DFT results

VTa2Zn2O8 [C2/c, monoclinic] | r2SCAN+U | distance to the next valence band of its spin: 0.01 eV